- YSc2S3 (space group P-3m1), (11-20) face, 7.4 Å film: SOGGA (remark: doubtful: it includes the strain energy of another functional's geometry) surface energy γ 1.19 J m-2
- Na2AgCl3 (space group I4/mmm), (001) face, 8.3 Å film: LAK (remark: doubtful: it includes the strain energy of another functional's geometry) surface energy γ 0.24 J m-2
- Hf6CN (space group P-31c), Cl incorporated on the C sublattice, 25% Cl: LDA density of electronic states g(E) within roughly 0.4 eV on either side of the Fermi level 0.669 states/eV per atom
- B2 RuAl, W incorporated on the Al sublattice, 1 in 16: AM05 density of electronic states g(E) within roughly 0.4 eV on either side of the Fermi level 0.706 states/eV per atom